Q: What does PET-OMAD-S (machine-learned potential) give for TaW₇ (Im3̄m, No. 229)?
A: The ΔE_mix vs. Im3̄m W and Im3̄m Ta is -37.15 meV/atom, the Poisson's ratio (Hill) is 0.324, the longitudinal wave speed cL in a polycrystal is 4.731 km/s, the transverse sound velocity vt of the polycrystalline aggregate is 2.416 km/s and the Debye temperature from elastic constants is 320.5 K.